Task: estimate the HSE06 result for the (Sn$_{In}$–O$_{i}$) defect complex in bixbyite In$_{2}$O$_{3}$ (charge 0, spin 1/2, on the In site with 6 O at a mean 2.19 Å, about C1 symmetry, nucleus: In with 6 O at 2.13 to 2.31 Å, 3.17 Å from the atom with the most spin) (remark: this charge is never the stable one).
Answer: ¹¹⁵In nuclear quadrupole coupling constant 202 MHz, EFG asymmetry (V$_{xx}$ − V$_{yy}$)/V$_{zz}$ 0.22, Voronoi atomic spin population ρ -0.003 electrons, l = 0 projected spin population in the atom's PAW sphere -0.002 electrons and p contribution to the site's PAW-sphere spin magnetisation -0.002 electrons

Q: What does HSE06 give for W on In's site next to Zn on Ga's site in InGaZnO4 (P2/m) (Ga and Zn ordered in rows, charge +1, spin 1/2, on the In site with 6 O at a mean 2.19 Å, about C1 symmetry, nucleus: In with 6 O at 2.14 to 2.31 Å, 3.34 Å from the atom with the most spin, mean of 2 alike)?
A: The ¹¹⁵In nuclear quadrupole coupling constant is 224 MHz, the EFG asymmetry (V$_{xx}$ − V$_{yy}$)/V$_{zz}$ is 0.61, the Voronoi atomic spin population ρ is 0.015 electrons, the l = 0 projected spin population in the atom's PAW sphere is 0.012 electrons, the p contribution to the site's PAW-sphere spin magnetisation is 0.004 electrons and the integrated d spin density inside the atomic PAW sphere is 0.001 electrons.

Q: What does r2SCAN on HSE06 geometries give for In on Ga's site next to Zn on Ga's site in wurtzite GaN (P63mc) (charge 0, spin 1/2, about Cs symmetry, nucleus: In with 4 N at 2.10 to 2.12 Å, part of the defect, 5.0 Å from the atom with the most spin)?
A: The ¹¹⁵In nuclear quadrupole coupling constant is 40.1 MHz and the Voronoi atomic spin population ρ is 0.003 electrons.